{"formula": "ZnLiCl3", "sg": "Cmc21, orthorhombic", "xc": "rVV10", "remark": "without LO-TO splitting", "maximum zone-center phonon frequency (no LO-TO splitting) [cm⁻¹]": 318}
{"formula": "GaNb4SiN2", "sg": "P-6m2, hexagonal", "xc": "DFT (PBEsol)", "remark": "without LO-TO splitting", "maximum zone-center phonon frequency (no LO-TO splitting) [cm⁻¹]": 544}
{"formula": "Al4Pt3Co", "sg": "R3, rhombohedral", "case": "P = 1.5 GPa", "xc": "PET-OMat-S (machine-learned potential)", "remark": "without LO-TO splitting", "maximum zone-center phonon frequency (no LO-TO splitting) [cm⁻¹]": 365}
{"formula": "chalcopyrite copper gallium telluride", "sg": "I-42d, tetragonal", "case": "+3% axial strain along [100] at fixed cross-section", "xc": "DFT (PBEsol)", "remark": "without LO-TO splitting", "maximum zone-center phonon frequency (no LO-TO splitting) [cm⁻¹]": 197}
{"formula": "Sr4SbCl5", "sg": "Immm, orthorhombic", "case": "lattice parameters set to Ba4SbCl5 values", "xc": "DFT (PBEsol)", "remark": "without LO-TO splitting", "maximum zone-center phonon frequency (no LO-TO splitting) [cm⁻¹]": 160}
{"formula": "In2ScYN4", "sg": "P4mm, tetragonal", "case": "(001)-plane biaxial strain: +2%, cell clamped out of plane", "xc": "SevenNet-l3i5+D3(BJ) (machine-learned potential)", "remark": "without LO-TO splitting", "maximum zone-center phonon frequency (no LO-TO splitting) [cm⁻¹]": 595}
{"formula": "D022 Pd3Nb", "case": "ε_biax = -1% in the (110) plane", "xc": "r2SCAN meta-GGA", "remark": "without LO-TO splitting", "maximum zone-center phonon frequency (no LO-TO splitting) [cm⁻¹]": 221}
{"formula": "Bi2SnGa4Se", "sg": "I-42m, tetragonal", "case": "lattice parameters set to Ga4SnSb2Se values", "xc": "DFT (PBEsol)", "remark": "without LO-TO splitting", "maximum zone-center phonon frequency (no LO-TO splitting) [cm⁻¹]": 223}
{"formula": "Cu3TlO2", "sg": "P2, monoclinic", "case": "P = 20 GPa", "xc": "PET-MAD-S 1.6 (machine-learned potential)", "remark": "without LO-TO splitting", "maximum zone-center phonon frequency (no LO-TO splitting) [cm⁻¹]": 707}
{"formula": "ZrPtS3Te", "sg": "P3m1", "xc": "r2SCAN+rVV10", "remark": "without LO-TO splitting", "maximum zone-center phonon frequency (no LO-TO splitting) [cm⁻¹]": 338}
{"formula": "Pt3Mo", "sg": "Pmmm, orthorhombic", "xc": "PET-OMat-S (machine-learned potential)", "remark": "without LO-TO splitting", "maximum zone-center phonon frequency (no LO-TO splitting) [cm⁻¹]": 191}
{"formula": "TiCs2F4Cl2", "sg": "C2/m, monoclinic", "case": "P = 3 GPa", "xc": "HISS", "remark": "without LO-TO splitting", "maximum zone-center phonon frequency (no LO-TO splitting) [cm⁻¹]": 605}